First-principles data

| Compound | Symmetry | System | Functional | Remark | Result | measured |
|---|---|---|---|---|---|---|
| SrGe2Bi | P4/mmm | - | DFT (PBEsol) | without LO-TO splitting | highest phonon wavenumber at q = 0 (without LO–TO splitting) 163 1/cm | - |
| RbO3 | P21 | - | r²SCAN+rVV10 | - | formation energy per atom -0.64 eV atom⁻¹ | - |
| CaMoSe4 | I41/a | - | GW (G0W0@HSE06) | - | calculated VBM–CBM gap 1.08 eV | - |
| Hg3ZnSeTe3 | Pmm2 | +0.8% biaxial strain in the (001) plane | DFT (r2SCAN) | - | a-axis lattice constant 4.528 angstrom; lattice constant b 9.058 angstrom; lattice parameter c 6.305 angstrom; ρ_calc 7.249 g cm⁻³; mean NN distance 2.676 angstrom; minimum first-shell coordination distance d_min of Zn 2.642 angstrom | - |
| ordered Ta0.25Nb0.75Mo | Pmmm | uniaxial [010] strain of +0.8% | HISS | - | mean atomic volume 16.4 Å3/atom | - |
| ordered AuAlSe1.5S0.5 | P1 | - | mBEEF | doubtful: it includes the strain energy of another functional's geometry | alloy formation enthalpy from the P2/c parent compounds AuAlS2 and AuAlSe2 8.660 meV/atom | - |
| VPtGa | P-62m | - | MACE-MPA-0 (machine-learned potential) | - | bulk elastic modulus 145 GPa | - |
| InCdGaF6 | P312 | - | DFT (r2SCAN) | without LO-TO splitting | highest phonon wavenumber at q = 0 (without LO–TO splitting) 504 1/cm | - |
| MgV2O6 (magnesium metavanadate) | C2/m | ε_biax = -1.6% in the (010) plane | PET-OMat-S (machine-learned potential) | - | lowest optical phonon frequency at Γ (imaginary shown as negative) 100.3 1/cm | - |
| CsMg4Sb3 | P4/mmm | 2 GPa | BLYP | - | mean atomic volume 31.9 Å3/atom | - |
| Ga4In2PSb5 | P3m1 | - | SG4 | - | lowest optical phonon frequency at Γ (imaginary shown as negative) 21.95 1/cm | - |
| ordered K0.5Na0.5NbO3 | Pm | ε_biax = -1.5% in the (001) plane | DFT (r2SCAN) | - | ε_s 45.7 | unstrained K0.5Na0.5NbO3 (alloy, Amm2): static permittivity 402 (ceramic, at 1 kHz, 96.2% dense) |
| Mn4GaC | I422 | - | MS-B86bl | not the ground state; doubtful | density of states N(E) averaged over approximately E_F ± 0.2 eV 0.964 states/eV per atom | - |
| NbTa2Ru3 | Cmmm | - | DFT (r2SCAN) | - | ρ_calc 13.20 g cm⁻³; mean NN distance 2.679 angstrom; a-axis lattice constant 3.133 angstrom; lattice constant b 13.75 angstrom; lattice parameter c 4.426 angstrom; average distance from Ta to its 8 nearest neighbors 2.745 angstrom | - |
| Ag2ZnGeSeTe3 | Cm | cell parameters taken from Ag2CdGeSeTe3 | PET-MAD-S 1.6 (machine-learned potential) | without LO-TO splitting | highest phonon wavenumber at q = 0 (without LO–TO splitting) 215 1/cm | - |
| Cu2In3 | P-3m1 | - | DFT (PBEsol) | - | density of states N(E) averaged over approximately E_F ± 0.2 eV 0.394 states/eV per atom; elastic modulus C11 95.41 GPa; elastic modulus C12 74.73 GPa; elastic modulus C13 61.94 GPa; elastic modulus C33 106.2 GPa; elastic modulus C44 8.90 GPa | - |